Computed values

According to HSE06 ΔSCF on r2SCAN+rVV10 geometries, a Ti atom (in C3H8O2Ti; bonded to 2 O, and to 2 O of the surface) of the adsorbed product of the step (O)2Ti(OiPr)2* + H2O → (O)2Ti(OH)(OiPr)* + iPrOH (earlier: Ti(OiPr)4 binds at O-H and loses OiPr as iPrOH, then the grafted group loses OiPr as iPrOH to another O-H) on hydroxylated anatase TiO2(001), with 4.7 terminal OH per nm² (coverage 0.78 per nm²) (remark: its lab check passed, but had no case like this; the real surface's full reconstruction is left out; its calibration, in a metal, may not carry over; the product may have lower forms; less sure for a transition metal in a compound) has an EB(Ti 2p3/2) (adsorbate-free surface E_vac = 0, calibrated to one experimental line) of 462.95 eV.

According to optB88-vdW//rev-vdW-DF2, adsorbed C2H5 on Ru(0001) with preadsorbed F at 11.8 atoms/nm² (simulation cell of 1.02 nm² in the surface plane) (remark: the same calculation in rev-vdW-DF2 missed its lab check on clean surfaces; the layer rearranges into a higher form than its reference, and a lower one may exist) has a formation energy with CH4(g) and H2(g) as reference states of 1.59 eV and a change in adsorption energy relative to the clean surface (positive = weaker binding) of 0.76 eV.

At the LAK with a full core hole on r2SCAN geometries level, an O atom (neighbours Ga at 2.02 Å (which has 5 O), In at 2.09 Å (5 O), In at 2.12 Å (4 O), In at 2.35 Å (6 O)) in a-In–Ga–Zn–O with cation ratio In:Ga:Zn = 3:2:1 (melt-quench model no. 5, without defects, 1 eV smearing, energy calibration from the experimental ZnO peak position) (remark: not checked against measurements; a learned potential made the glass) shows a peak absorption cross section at the oxygen K edge (1st peak out of 4) of 0.76 Mb, a σ_abs at O K-edge peak 2 of 4 of 0.96 Mb, a peak absorption cross section σ_peak at the oxygen K edge (3rd peak out of 4) of 0.79 Mb and a peak absorption cross section σ_peak at the oxygen K edge (4th peak out of 4) of 0.70 Mb.

According to RPBE, intergranular diffusion of Ti along the Σ5 (001) twist grain boundary of fcc Ir (remark: the same calculation in r2SCAN missed its lab check) has a ΔE for moving the solute from its most stable bulk Ir site to the segregation site (negative = downhill) of -0.17 eV.

At the DFT (LDA) level, a (100) superlattice of anatase TiO2 and ZrO2 (3 and 1 cation planes in turn, stress-free, space group P21/m, the ideal anatase cell's axes) (remark: not checked against measurements) shows a cell length a of 3.785 Å, a unit-cell dimension b of 3.783 Å, a lattice parameter c of 9.837 Å, a V_cell/Z of 35.20 Å³ and a largest cell-angle deviation Δθ_max from 90° of 1.3 deg.

At the r2SCAN-D4//ωB97X-D3(BJ) level, the gas-phase dissociative ionization e⁻ + TiCl3(hmds) → TiCl2(hmds)⁺ (rearranged) + Cl + 2 e⁻ (hmds: bis(trimethylsilyl)amido) (remark: not checked against measurements) shows a thermodynamic energy threshold E_thr at 0 K of 10.49 eV.

At the r2SCAN+rVV10 level, the reaction Si-O + HBr → Si-Br + H-O of one molecule with one Si-O bond in organosilica glass (SiCOH) with Si:CH3 = 3:1 (model composition Si30C10O55H30) (before the molecule approaches, at one typical 1.63 Å bond: attacked Si has 3 O and 1 C neighbours, leaving O has 2 Si neighbours at 144° to the bond) (remark: the glass is a bond-switching model) shows a QTAIM charge of the attacked Si center of 3.15 e and a Bader charge on the leaving O atom of -1.64 e.

According to HSE06-D3(BJ)//r2SCAN+rVV10, the etch step (*Si)SiH3 + *Si-H → *Si-*Si + SiH4(g) (SiH4 leaving, with a neighbour's H; once the site has reacted with 2 H2) on Si(110) with a monolayer of H (one on each outermost Si atom) (periodic slab with a lateral area of 1.25 nm²) (remark: its k-points omit Γ, so the gap may be too wide) has a calculated thin-slab bandgap (before the etch step, surface states included) of 2.54 eV, a pre-reaction highest occupied energy level of the slab with respect to vacuum of -5.56 eV and a lowest unoccupied level of the slab relative to the vacuum level before reaction of -3.02 eV.

At the LAK on r2SCAN geometries level, wurtzite CdS (P63mc) with I on 1.39% of the S sites (2.8×10²⁰ cm⁻³) (periodic array of neutral dopants, at the undoped r2SCAN+rVV10 lattice, no spin-orbit coupling) (remark: not checked against measurements) shows an impurity scattering potential for electrons (rms matrix element times cell volume) at q = 0.31 Å⁻¹ and 0.46 eV from the conduction band edge of 130 eV Å³.

According to DFT-r2SCAN, an O atom (bonded to 3 Ga; 3.42 Å from the defect) at interstitial H (charge -1; as H on metal; nearest metals Ga at 1.6 Å, Ga at 1.6 Å, Ga at 2.5 Å, Ga at 3.1 Å and Ga at 3.3 Å) in a-In–Ga–Zn–O with cation ratio In:Ga:Zn = 1:4:1 (remark: not checked against measurements; a learned potential made the glass; usually not the lowest form at this charge; includes a lasting rearrangement of the glass; without the cell's charged background, about 0.2 eV higher per unit of positive charge; with the core hole its sign may differ) has a ΔEB(O 1s, initial state) with respect to the pristine-film O average of -0.27 eV and an initial-state contribution to the O 1s binding energy shift, referenced to the same atom with no defect present of -0.06 eV.

According to r2SCAN with half a core hole, an O atom (neighbours Zn at 1.90 Å (which has 4 O), Zn at 1.99 Å (5 O), In at 2.18 Å (5 O), Ga at 2.19 Å (5 O)) in a-In–Ga–Zn–O with cation ratio In:Ga:Zn = 2:1:3 (melt-quench model no. 2, without defects, 1 eV smearing, energy calibration from the experimental ZnO peak position) (remark: not checked against measurements; a learned potential made the glass) has a peak absorption cross section at the oxygen K edge (1st peak out of 2) of 1.13 Mb and a σ_abs at O K-edge peak 2 of 2 of 1.05 Mb.

At the LAK on r2SCAN geometries level, an O atom (bonded to 4 In at 2.03 to 2.58 Å) in a-In–Ga–Zn–O with cation ratio In:Ga:Zn = 4:1:1 (undefected host, quenched structure no. 6) (remark: such values missed their lab check; a learned potential made the glass) shows a ¹⁷O C_Q of 2.09 MHz.